crystal	space group	system	functional	remark	result	measured
Mg16Sn8Ge8SbP31	P1	(11-1) surface	r2SCAN meta-GGA	-	γ_surf 0.8 J/m²	-
Zn2TeS	Pna2_1, no. 33	-	r2SCAN+rVV10	-	ρ 5.15 g cm⁻³; E_hull (compound itself excluded from the hull) 36 meV per atom; E_coh 2.95 eV atom⁻¹	-
Y35ScMo6O72	P1	-	r2SCAN meta-GGA	-	net magnetization 0.0 μB/atom	-
PdLaSb	P6_3mc, no. 186	-	r2SCAN meta-GGA	-	V/N 26 Å3/atom	-
GaInAsP	R3m, no. 160	-	r2SCAN+rVV10	-	ρ 5.03 g cm⁻³; E_hull (compound itself excluded from the hull) 88 meV per atom; E_coh 3.42 eV atom⁻¹	-
SnLi2N2(103) slab	I-42d, no. 122	-	r2SCAN meta-GGA	-	γ_surf 1.4 J/m²	-
Gd12Ta3SbO28	C2/m	-	r2SCAN meta-GGA	-	ρ 8.32 g cm⁻³; E_hull (compound itself excluded from the hull) 12 meV per atom; E_coh 7.01 eV atom⁻¹	-
Ga2Ag2Se3S	C2, no. 5	-	G0W0 with spin-orbit coupling	-	calculated band gap 1.8 eV	-
Mn3Co4Ge	I4/mmm	(112) surface	r2SCAN meta-GGA	-	E_vac − EF 4.0 eV	-
BeAg2SiO4	Pca2_1, no. 29	-	r2SCAN meta-GGA	-	electron effective mass m* 0.46 m_0	-
BeZnSi2N4	P2_1, no. 4	-	HSE06 hybrid DFT	-	net magnetization 0.0 μB/atom	-
δ-tungsten monocarbide(11-20) slab	-	-	DFT (PBEsol)	-	γ_surf 4.2 J/m²	WC (P-6m2): mean surface energy = 2.8 J/m²
AgAuTe4	P2/c	-	r2SCAN+rVV10	-	elongation of the equilibrium crystal shape 1.26; flatness of the equilibrium crystal shape 1.445; Wulff area fraction of the main facet family 33 %; surface energy weighted by Wulff facet area fractions 0.46 J/m²; formation energy of a 5 nm nanoparticle 0.032 eV atom⁻¹; sphericity of the Wulff shape 0.90	-
monoclinic lanthanum orthotantalate	P2_1/c, no. 14	neutral vacant oxygen site (Va_O)	r2SCAN meta-GGA	-	vacancy-induced change in total magnetic moment 0.00 μB	-
Cr3Ir	Pm-3n	(321) surface	r2SCAN meta-GGA	-	E_vac − EF 4.1 eV	-
CuAg2SbS4	I-42m, no. 121	-	r2SCAN+rVV10	-	V/N 22 Å3/atom	-
Dy4PbTe3	Cmmm, no. 65	-	r2SCAN meta-GGA	-	incompressibility 63 GPa	-
SnCu2Tl2Te4	Fmm2, no. 42	-	r2SCAN+rVV10	-	E_f -0.2 eV atom⁻¹	-
ZrHf3N4	P-6m2, no. 187	-	r2SCAN meta-GGA	-	G 190 GPa; modulus of elasticity in tension 461 GPa	-
Pt2Pd3Sb	Cmmm, no. 65	-	r2SCAN meta-GGA	-	net magnetization 0.0 μB/atom	-
Y2O4	C2/m, no. 12	neutral vacant oxygen site (Va_O), under oxygen-rich conditions	r2SCAN meta-GGA	-	E_form 0.7 eV	-
GaNi2	P6_3/mmc, no. 194	-	r2SCAN meta-GGA	-	net magnetization 0.0 μB/atom	-
Cd3ZnSe4	P-43m	-	r2SCAN+rVV10	-	ρ 5.57 g cm⁻³; E_hull (compound itself excluded from the hull) 9 meV per atom; E_coh 2.80 eV atom⁻¹	-
Ti3SbN	Cmcm	(131) surface	r2SCAN meta-GGA	-	E_vac − EF 3.9 eV	-
Ru2CeCP	Cmcm, no. 63	-	r2SCAN+rVV10	the magnetic order is undecided	maximum local magnetic moment 0.64 μB; saturation magnetization 0.00 T; magnitude of the spin polarization at the Fermi level 0.00 %; energy change from FM to the most stable non-FM ordering -2 meV per magnetic atom	-
Al8NiHo2	P4/mmm, no. 123	-	r2SCAN meta-GGA	-	ρ 5.17 g cm⁻³; E_hull (compound itself excluded from the hull) 19 meV per atom; DOS at the Fermi level 0.26 per eV per atom	-
CuPtTb2	Pmc2_1, no. 26	-	r2SCAN meta-GGA	4f levels left out	calculated band gap 0.0 eV	-
V3Ni	Pm-3n	-	r2SCAN+rVV10	-	incompressibility 209 GPa	-
Sn2CaO3	Pcca, no. 54	-	DD-r2SCANH with spin-orbit coupling	-	calculated band gap 3.4 eV	-
GaSr2N	Cmcm, no. 63	-	HSE06 hybrid DFT	-	ρ 4.34 g cm⁻³; E_hull (compound itself excluded from the hull) 142 meV per atom	-
YZr3N4	C2/m	(31-1) surface	r2SCAN meta-GGA	-	γ_surf 1.5 J/m²	-
LaBa3S4	P2/c, no. 13	-	r2SCAN+rVV10	-	incompressibility 55 GPa	-